- O vacancy in amorphous In–Ga–Zn–O with a cation ratio In:Ga:Zn of 1:3:2, O coordination 2 Ga + 1 Zn, mean of 4 sites, Fermi level at E_C, versus ½O2: HSE06 (remark: a learned potential made the glass; not checked against measurements) formation energy (charge +2) 4.86 eV
- gaseous Mo(PhEt)2, name: bis(ethylbenzene)molybdenum: ωB97M-V//ωB97X-D3(BJ) (remark: not checked against measurements) vertical ionization energy 5.09 eV, adiabatic ionization energy 5.11 eV
- non-crystalline In–Ga–Zn oxide with [In]:[Ga]:[Zn] = 2:1:1, In atom (bonded to 6 O; 3.86 Å from the defect) at an O vacancy holding two H (charge +2; as one H on metal and a hydroxyl; the missing O was bonded to 1 In, 1 Ga and 1 Zn; nearest metals Ga at 1.8 Å, Zn at 2.1 Å, In at 2.1 Å, Ga at 3.0 Å and Zn at 3.6 Å): r2SCAN (remark: not checked against measurements; a learned potential made the glass; includes a lasting rearrangement of the glass; without the cell's charged background, about 0.2 eV higher per unit of positive charge; with the core hole its sign may differ) initial-state In 1s binding-energy shift (relative to its element's mean in the defect-free film) 0.06 eV, initial-state In 1s binding-energy shift (relative to the same atom without the defect) 0.02 eV
- the gas-phase dissociative ionization e⁻ + C2F5CH=CH2 → CH2CHCF2⁺ + CF3 + 2 e⁻, parent molecule: 3,3,4,4,4-pentafluoro-1-butene: B2GP-PLYP-D3(BJ)//ωB97X-D3(BJ) (remark: this method's mean absolute error is over its lab check's limit) thermochemical threshold energy at 0 K 11.13 eV
- a free-standing (100) film of 6 cation layers cut from polar orthorhombic (Pca21) HfO2, polar axis c, in-plane lattice relaxed, with areas as cut, bare: PBEsol on r2SCAN+rVV10 geometries (remark: not checked against measurements; the film left that phase as it relaxed, and what it became depends on the search) excess energy per surface area (mean of both faces, relative to the crystal) 1.180 J/m², energy relative to the bulk monoclinic (P21/c) phase 370.0 meV per cation, magnitude of the difference between its faces' vacuum levels 0.00 eV
- NiH (space group Fm-3m), r2SCAN structure: HSE06 ballistic conductance per area (across the (001) plane) 1.07 ×10¹⁵ S/m², ballistic conductance per area (across the (110) plane) 1.06 ×10¹⁵ S/m², ballistic conductance per area (across the (111) plane) 1.02 ×10¹⁵ S/m²
- the gas-phase dissociative ionization e⁻ + SiHF2Br → SiF2Br⁺ + H + 2 e⁻: ωB97M-V//ωB97X-D3(BJ) (remark: not checked against measurements) thermochemical threshold energy at 0 K 12.38 eV
- isolated C⁰–La⁰ atom pair, lowest electronic state located, positive if the negative end points away from La: scalar-relativistic r2SCAN dipole moment (0.45 Å apart) 1.07 D, dipole moment (0.5 Å apart) 1.71 D, dipole moment (0.6 Å apart) 1.07 D, dipole moment (0.7 Å apart) 1.19 D, dipole moment (0.8 Å apart) 0.91 D, dipole moment (0.9 Å apart) 0.89 D
- bare (001) surface of the monoclinic polymorph of WO3, ordered monolayer of the phosphonic acid C6H7O3P (R-PO(OH)2 → RPO3H* + H*, R = phenyl, H* on a surface anion), 3.69 molecules/nm², 2 per cell: optB88-vdW on rev-vdW-DF2 geometries (remark: not checked against measurements; protons moved, so the layer isn't quite the equation's product) reaction energy per molecule (from the uncoated surface and the gas, negative if favourable) -2.49 eV
- gaseous Sc(SiMe3)Cl2, name: dichloro(trimethylsilyl)scandium: binary-encounter-Bethe (BEB) theory on Hartree-Fock orbitals with an ωB97M-V threshold (remark: not checked against measurements; Hartree-Fock's electronic state may differ from DFT's) peak total electron-impact ionization cross section 21.8 Å², electron energy at the peak of the ionization cross section 69 eV
- non-crystalline In–Ga–Zn oxide with [In]:[Ga]:[Zn] = 4:1:1, O atom (of a hydroxyl; neighbours Zn at 1.92 Å (which has 5 O), In at 2.26 Å (5 O); H at 0.974 Å; 0.97 Å from the defect) at interstitial H (charge -1; as a hydroxyl; nearest metals Zn at 2.5 Å, In at 2.8 Å, In at 2.8 Å, Ga at 3.0 Å and Ga at 3.1 Å): HSE06 on r2SCAN geometries (remark: such values missed their lab check; a learned potential made the glass; it may ionize in a larger cell; metals trap two of the electrons, and in HSE06 such forms are almost never as stable as charge +1) quadrupole coupling C_Q of ¹⁷O -6.05 MHz, field-gradient asymmetry η 0.53
- wurtzite ZnO (space group P63mc), As on Zn's site, charge +3, no free-carrier scattering, 1e20 defects/cm³: r2SCAN + T-matrix and Boltzmann transport (remark: this method missed its lab check on dopants that give free carriers; the defect's scattering is probably a little low) mean phonon-defect scattering rate (1.5 THz) 4.7 ns⁻¹, mean phonon-defect scattering rate (2 THz) 27 ns⁻¹, mean phonon-defect scattering rate (3 THz) 120 ns⁻¹, mean phonon-defect scattering rate (4 THz) 100 ns⁻¹
- periodic stack of TiO2 and GeO2 (001) layers sharing one rutile lattice, alternating 5 and 1 cation layers, zero stress, space group C2/m, ideal rutile axes with a ≤ b: PBEsol on r2SCAN+rVV10 geometries (remark: not checked against measurements) mean Born effective charge of O along a -2.91 e, mean Born effective charge of O along b -2.91 e, mean Born effective charge of O along c -3.48 e
- gaseous AlCl⁺, doublet, cation of: aluminium monochloride: ωB97X-D3(BJ) Hirshfeld charge on the Al atom 0.99 e, Hirshfeld charge on the Cl atom 0.01 e, Hirshfeld spin population on the Al atom 0.85, Hirshfeld spin population on the Cl atom 0.15
- gas-phase ion-pair formation e⁻ + Ru(allyl)I → Ru(allyl)⁺ + I⁻ + e⁻: CCSD(T)//ωB97X-D3(BJ) (remark: not checked against measurements) thermochemical threshold energy at 0 K 6.66 eV
- Si (space group Fd-3m), cleavage through a sheet of As on Si sites in the (111) plane, 1.95 As per nm² or 1 per 4 primitive cells of the plane, neutral cell, cut between atomic planes 2.36 Å apart, with As in the crystal before cleaving: r2SCAN Bader charge of As -1.06 e, shortest As-Si distance 2.421 Å, expansion normal to the sheet -0.01 Å